Simulation summary

We ran r²SCAN+rVV10 on the Mo(110)/w-Al<sub>0.67</sub>Sc<sub>0.33</sub>N(0001)/Mo(110) capacitor in short circuit (6 cation planes thick, ordered alloy with zigzag chains of the rarer cation, bcc Mo strained to fit the film, abrupt single-domain model, at the interface that the polarization points toward) (remark: not checked against measurements) and found that its N<sub>contacts</sub>/A for N(film)–Mo(electrode) is 1.2 per nm², its shortest N(film)–Mo(electrode) distance is 2.64 Å, its average N–Mo contact length (N in the film, Mo in the electrode) is 2.64 Å, its N<sub>contacts</sub>/A for Al(film)–Mo(electrode) is 15.7 per nm², its shortest Al(film)–Mo(electrode) distance is 2.74 Å and its average Al–Mo contact length (Al in the film, Mo in the electrode) is 2.94 Å.